First-principles data

Compound, System, Method, Remark, Result
interstitial H in amorphous In-Zn oxide (In:Zn = 1:3), "153-atom sample no. 6, Fermi level at the conduction band minimum, against ½H2", HSE06 (relaxed in HSE06), a learned potential made the glass; not checked against measurements, energy of formation at the most favourable site as a hydroxyl group with two neighbouring trapped electrons (charge -1) 0.72 eV
H interstitial in amorphous Ga-Zn-O (Ga:Zn = 1:5), "realization no. 2 of the 150-atom cell, electron chemical potential at the CBM, atomic reference ½H2", HISS, a learned potential made the glass; not checked against measurements; includes a lasting rearrangement of the glass, energy of formation at the most favourable site as a hydroxyl group with two neighbouring trapped electrons (charge -1) -0.26 eV
H interstitial in amorphous In-W-O (In:W = 5:1), "realization no. 4 of the 165-atom cell, electron chemical potential at the CBM, atomic reference ½H2", DD-PBE0, a learned potential made the glass; not checked against measurements, "formation energy of the most favorable site in the +1 charge state -0.67 eV; defect formation energy at the lowest-energy site (q = -1, only the hydride counted for q = -1) 0.15 eV"
H interstitial in amorphous In-Ti-O (In:Ti = 5:1), "realization no. 6 of the 155-atom cell, electron chemical potential at the CBM, atomic reference ½H2", HSE06 (relaxed in HSE06), a learned potential made the glass; not checked against measurements; includes a lasting rearrangement of the glass, energy of formation at the most favourable site as a hydroxyl group with two neighbouring trapped electrons (charge -1) -0.17 eV